Calculated properties

the gas-phase dissociative electron attachment e⁻ + CH2F2 → CH2F + F⁻
functional: r2SCAN-D4//ωB97X-D3(BJ)
remark: not checked against measurements
thermochemical onset at 0 K: 1.65 eV

InGaZnO4 (amorphous, quench rate = 270 K/ps), O atom (bonded to 1 Ga and 3 Zn at 1.87 to 2.15 Å), pristine, quenched model 4
functional: r2SCAN with semicore states
remark: such values missed their lab check; a learned potential made the glass
oxygen-17 quadrupolar coupling C_Q: -2.85 MHz

aluminium (Al) (space group #225), cleavage along a (111) plane doped with Be at Al sites, Be in the uncleaved crystal, Be areal density 3.63 nm⁻², i.e. 1 per 4 primitive 2D cells, uncharged cell, interlayer spacing 2.30 Å at the cut
functional: r2SCAN
q_Bader(Be): 0.37 e
nearest Be–Al separation: 2.736 angstrom
dilation normal to the plane of the sheet: -0.14 angstrom

dissociative electron attachment to gas-phase BBr3(CO) producing BBr3⁻ and CO
functional: r2SCAN-D4//ωB97X-D3(BJ)
remark: not checked against measurements
thermochemical onset at 0 K: -0.77 eV

bare Mo(110), reacted NF3 (split into N (on Mo) and 3 × F (on Mo)), coverage 0.89 per nm²
functional: r2SCAN on r2SCAN+rVV10 geometries
remark: other products may be lower
work function (WF) of the surface with the adsorbed species: 4.76 eV

N adatom on Cl-terminated Si(100)-(2×1) (one Cl per dimer atom), coverage of 0.85 nm⁻²
functional: r2SCAN+rVV10
remark: the gap nearly closes, so it's sensitive to the cell and method; a bond of the surface opens
E_def,surf: 1.23 eV
interaction energy between the deformed adsorbate and the deformed surface: -6.02 eV
adsorption energy contribution from nonlocal vdW correlation: -0.12 eV
change in zero-point energy upon adsorption: 0.10 eV
highest-frequency harmonic mode of the adsorbate: 1178 cm⁻¹

HfCl4 adsorbed on a free monolayer of h-BN, coverage 0.74 per nm², intact
functional: RPA@PBEsol//r2SCAN+rVV10
remark: not checked against measurements
ΔE_ads (negative means binding): -0.34 eV

Nb on Hf's site in free-standing monolayer 1T-HfS2
functional: HSE06
remark: such values missed their lab check
(+/0) donor level above the valence band: 1.05 eV
(+/0) donor level below the conduction band: 1.13 eV
(+1/0) charge transition level relative to the vacuum level: -6.01 eV
(0/−) acceptor level above the valence band: 1.73 eV
(0/−) acceptor level below the conduction band: 0.45 eV
(0/-1) charge transition level relative to the vacuum level: -5.33 eV

monoclinic HfO2 (space group P21/c), interstitial H, charge +1, C1 symmetry
functional: HSE06 at r2SCAN's lattice
H-O bond distance at the defect site: 0.976 angstrom
H...O separation between the hydrogen of the defect and the closest acceptor it points towards: 1.919 angstrom

isolated neutral Zn–Sn atom pair, zero of energy at infinitely separated atoms, lowest electronic state obtained
functional: scalar-relativistic CCSD(T)
remark: not checked against measurements
interaction energy ΔE_int at 0.8 Å: 430.9 eV
interaction energy ΔE_int at 0.9 Å: 272.7 eV
interaction energy ΔE_int at 1 Å: 170.0 eV
interaction energy ΔE_int at 1.1 Å: 105.8 eV
interaction energy ΔE_int at 1.2 Å: 66.66 eV
interaction energy ΔE_int at 1.3 Å: 42.57 eV

Si0.5Ge0.5(100), with OH on each dimer's Si and H on its Ge, on alternate sides of the row, (dimethylamino)trimethylsilane adsorbed, 1.22 nm² cell
functional: transition-state theory on ωB97M-V//r2SCAN+rVV10
remark: not checked against measurements; one random arrangement of the alloy
Arrhenius activation energy of molecular desorption at 250 °C: 0.73 eV
log10[k_des,mol (s⁻¹)] at 150 °C: 9.3
log10[k_des,mol (s⁻¹)] at 250 °C: 11.0
log10[k_des,mol (s⁻¹)] at 350 °C: 12.1
log10[k_des,mol (s⁻¹)] at 450 °C: 12.9

transfer of one H atom from adsorbed cyclo[C(CH2CH3)CH2CH2CH2CH2] to the surface, giving cyclo[C(CH2CH3)CH2CH2CH2CH]*, on the aluminum-terminated (100) facet of RuAl
functional: harmonic transition-state theory on optB88-vdW//rev-vdW-DF2
remark: the same calculation in rev-vdW-DF2 missed its lab check on barriers
decadic logarithm of the forward rate coefficient in s⁻¹ at 200 °C: 3.1
decadic logarithm of the forward rate coefficient in s⁻¹ at 300 °C: 4.9
decadic logarithm of the forward rate coefficient in s⁻¹ at 400 °C: 6.2
log10(k_rev/s⁻¹) at 300 °C, per site at unit coverages: 4.8

bulk NiCl2 crystal (space group R-3m), etch reaction NiCl2(s) + 2 HI(g) → NiI2(g) + 2 HCl(g)
functional: HSE06-D3(BJ)//r2SCAN+rVV10
remark: only r2SCAN+rVV10 has a lab check's verdict
ΔE_overall per atom removed: 2.08 eV

isolated neutral F–Ti atom pair, lowest-energy state found, μ > 0 for Ti(δ+) polarity
functional: scalar-relativistic r2SCAN
permanent dipole moment (PDM) at R = 0.125 Å: -1.67 D
permanent dipole moment (PDM) at R = 0.15 Å: -2.04 D
permanent dipole moment (PDM) at R = 0.2 Å: -2.06 D
permanent dipole moment (PDM) at R = 0.25 Å: 1.70 D
permanent dipole moment (PDM) at R = 0.3 Å: 1.68 D
permanent dipole moment (PDM) at R = 0.35 Å: 1.31 D

gas-phase insertion Ti(N(CH3)2)2Cl2 + SiH2 → Ti(N(CH3)2)2(SiH2Cl)Cl
functional: PW6B95-D3(BJ)//ωB97X-D3(BJ)
remark: the same calculation in ωB97M-V missed its lab check on transition metals' reaction enthalpies
298 K reaction enthalpy: -155.8 kJ mol⁻¹

reaction (Cp)* → cyclo[CCHCHCHCH]* + H* on Si-terminated TiSi(210) (axes b < c < a)
functional: RPBE//rev-vdW-DF2
remark: not checked against measurements
ΔE_rxn (species adsorbed separately): 0.29 eV

low quartz (silicon(IV) oxide), Cu interstitial next to Al substituting for Si, charge -1, spin 1/2, about C2 symmetry, nucleus: Al with 4 O at 1.69 to 1.75 Å, part of the defect, 2.7 Å from the atom with the most spin
functional: PBEsol on HSE06 geometries
remark: this charge is never the stable one; the isotropic part lacks core polarization
isotropic hyperfine parameter a for ²⁷Al: 5.16 MHz
axial part b of the aluminum-27 hyperfine interaction (A∥ = A_iso + 2b): 0.25 MHz

hydroxylated α-Al2O3 substrate, (0001) face, bridging OH site density 15.3 nm⁻², reaction O-H* + WF6 → O-WF5* + HF (first ligand exchange), surface cell area 1.37 nm²
functional: ωB97M-V//r2SCAN+rVV10
remark: not checked against measurements
E_ads of the unreacted molecule (negative = bound): -0.79 eV
ΔE_rxn from the separated reactants to the separated products: -0.56 eV
E(separated products, best site found) − E(separated reactants): -0.64 eV
ΔE_rxn from the separated reactants to the adsorbed products, prior to desorption: -1.20 eV
desorption energy of the volatile product: 0.64 eV

a-Si3N4 with 4.3 NH2/nm² and 4.3 NH/nm², reaction [C5H9O2]* + HfCl4 → Cl* + [C5H9O2]HfCl3 at a full inhibitor layer of pivalic acid (bound by tBuCOOH + NH2* → C5H9O2* + NH3; 3.4 per nm²), 1.16 nm² surface unit cell
functional: optB88-vdW//r2SCAN+rVV10
remark: not checked against measurements; from a constrained structure, not a true saddle; its edge-sharing tetrahedra may be unusually reactive; one patch of a glass that a learned potential made; the slab has a lower form
apparent barrier (transition state vs. separated reactants): 3.26 eV
Ea from the adsorbed state: 3.77 eV

gaseous Rh(SiH3)⁺, doublet, rearranged, cation of: (silyl)rhodium
functional: ωB97X-D3(BJ)
Rh-Si internuclear distance: 2.161 angstrom

bare Rh(111), reaction RuCp2 → Ru(C5H5)* + C5H5* (dissociative adsorption), 0.99 nm² cell
functional: r2SCAN+rVV10
remark: r2SCAN+rVV10's magnetism here may be an artefact
ZPE correction to the reaction energy, separated reactants → product: -0.07 eV

normal Ge-Ge bond near the interface between Ge(001) and GeO2, 1.1 Å into the Ge from interface 1, total charge 0, reaction: Ge-Ge + H2O → Ge-OH + H-Ge
functional: r2SCAN
remark: one path at one site in one model; an end point may not be fully relaxed; only H's modes are counted; not checked against measurements
zero-point energy correction to the forward activation energy, with hydrogen: -0.188 eV
ΔE_ZPE‡ (forward, D): -0.133 eV
ZPE correction to the reverse activation energy (H): -0.075 eV
zero-point shift of the backward barrier, ²H: -0.053 eV
ZPE correction to the reaction energy (H): -0.114 eV
ΔZPE of reaction for D: -0.081 eV

Zr-substituted perovskite SrTiO3 (1 Zr on Ti sites per 4 formula units), (001) film biaxially strained by 0%, space group P1, axes apc ≤ bpc, single-domain state at 0 K, mechanically clamped
functional: PBEsol
remark: the same calculation in r2SCAN+rVV10 missed its lab check; for one orientation of the dopants; the cell is polar, so this may be a frozen ferroelectric's response; omits the quantum motion that keeps real SrTiO3 non-polar
smallest principal component of the static permittivity tensor: 50.5
intermediate principal static relative permittivity: 74.1
static relative permittivity εr (maximum principal value): 90.3

iPrOH adsorbed on θ-TaN(0001), with a full layer of NH in the places of the next N, coverage 1.12 per nm², intact
functional: r2SCAN+rVV10
remark: an idealized termination
net atoms-in-molecules (Bader) charge on the adsorbate: -0.02 e
change in work function on adsorption (ΔΦ): 0.20 eV